Computed values

According to r²SCAN with HSE06's shift, a-AsSbTeSe (atomic ratio As:Sb:Te:Se = 46:24:25:5) (remark: a learned potential made the glass) has an index of refraction at 1550 nm of 4.823.
According to r²SCAN, amorphous Si70Al15P15 oxide (remark: a learned potential made the glass) has an ε_s of 3.96.
According to r²SCAN+rVV10, a-GeSe (atomic ratio Ge:Se = 14:86) (remark: a learned potential made the glass) has a mass density of 4.182 g/cm³, an elastic modulus of 12.5 GPa, a mean coordination of 2.28, an average distance between bonded atoms of 2.370 Å and an E_form of -0.0363 eV per atom.
At the r²SCAN+rVV10 level, a-GeTeSe (atomic ratio Ge:Te:Se = 19:31:50) (remark: a learned potential made the glass) shows a mass density of 4.719 g/cm³, an elastic modulus of 15.5 GPa, a mean coordination of 2.43, an average distance between bonded atoms of 2.494 Å and an E_form of -0.0663 eV per atom.
At the r²SCAN with HSE06's shift level, a-Ge2Sb5S3 (remark: a learned potential made the glass) shows an index of refraction at 1550 nm of 4.634.
According to r²SCAN+rVV10, a-Zn27W8.1Ge3.2Mg2O59.7 (remark: a learned potential made the glass) has a mass density of 5.700 g/cm³, an elastic modulus of 72.3 GPa, an average cation CN of 4.46, an average distance between bonded atoms of 1.937 Å and an E_form of -1.87 eV per atom.
According to r²SCAN+rVV10, amorphous Al71B24Ti5 oxide (remark: a learned potential made the glass) has a mass density of 2.976 g/cm³, an elastic modulus of 131 GPa, an average cation CN of 4.36, an average distance between bonded atoms of 1.750 Å and an E_form of -3.04 eV per atom.
At the r²SCAN with HSE06's shift level, a-Pb24.7Ba22.2Bi2.5O50.6 (remark: a learned potential made the glass) shows a theoretical Tauc band gap of 2.51 eV and an index of refraction at 633 nm of 2.223.